Compound & Space group & System & Functional & Remark & Result \\
\hline
CoPt2Ni2Si4 & P3m1 & - & DFT (LDA) & - & density of states within about 0.2 eV of the Fermi level 0.483 states/eV per atom \\
BaSrRu2O6 & Imm2 & under 10 GPa pressure & DFT (PBEsol) & - & density of states within about 0.2 eV of the Fermi level 0.527 states/eV per atom; spin polarisation near the Fermi level -0.66 %; largest spin moment on one atom 0.814 μB \\
CrZrHfN3 & I4mm & - & SCAN & - & density of states within about 0.2 eV of the Fermi level 0.285 states/eV per atom; spin polarisation near the Fermi level 6.64 %; largest spin moment on one atom 2.957 μB \\
Gd2In & P63/mmc & - & DFT (PBE) & doubtful & density of states within about 0.2 eV of the Fermi level 0.979 states/eV per atom; spin polarisation near the Fermi level 40.04 % \\
Sn4C3Ge & P3m1 & -1.5% equibiaxial strain in (11-20) & DFT (r2SCAN) & - & density of states within about 0.2 eV of the Fermi level 0.191 states/eV per atom \\
TiSnS2Se2 & - & free-standing 2D crystal & vdW-DF-cx & - & density of states within about 0.2 eV of the Fermi level 0.158 states/eV per atom \\
CoPdGe & P4/nmm & on the lattice of IrPdGe & MS2 & - & density of states within about 0.2 eV of the Fermi level 0.335 states/eV per atom; spin polarisation near the Fermi level -38.65 %; largest spin moment on one atom 1.289 μB \\
iron monoantimonide & P63/mmc & - & DFT (LDA) & not the ground state & density of states within about 0.2 eV of the Fermi level 0.833 states/eV per atom; mean Fermi velocity 3.547 10⁵ m/s; spin polarisation near the Fermi level -27.74 %; largest spin moment on one atom 0.985 μB \\
Ti3Nb & Amm2 & - & MS2 & - & density of states within about 0.2 eV of the Fermi level 1.483 states/eV per atom; mean Fermi velocity 2.710 10⁵ m/s \\
hexagonal close-packed iridium & - & - & DFT (PBE) & - & density of states within about 0.2 eV of the Fermi level 1.243 states/eV per atom; energy relative to the fcc structure 78.21 meV/atom \\
Pt3Cd3In2 & Pmm2 & - & DFT (PBE) & - & density of states within about 0.2 eV of the Fermi level 0.327 states/eV per atom \\
MoReS4 & P-6m2 & - & r²SCAN+rVV10 & - & density of states within about 0.2 eV of the Fermi level 0.396 states/eV per atom; spin polarisation near the Fermi level 65.13 %; largest spin moment on one atom 0.764 μB \\
HfTiSi2 & P21/m & -1.6% equibiaxial strain in (001) & DFT (PBEsol) & - & density of states within about 0.2 eV of the Fermi level 0.278 states/eV per atom; energy relative to the unstrained cell 7.697 meV/atom; mean in-plane stress, positive in tension -4.786 GPa \\
alpha-hafnium & - & - & rSCAN & - & density of states within about 0.2 eV of the Fermi level 0.729 states/eV per atom \\
Mn3Al & I4/mmm & -1% equibiaxial strain in (001) & optB86b-vdW & - & density of states within about 0.2 eV of the Fermi level 1.004 states/eV per atom; mean Fermi velocity 2.532 10⁵ m/s; spin polarisation near the Fermi level -45.88 %; largest spin moment on one atom 2.401 μB; energy relative to the unstrained cell 0.928 meV/atom; mean in-plane stress, positive in tension -1.245 GPa \\
RhIrAl2 & P4/mmm & - & DFT (PBEsol) & - & density of states within about 0.2 eV of the Fermi level 0.278 states/eV per atom; mean Fermi velocity 4.475 10⁵ m/s \\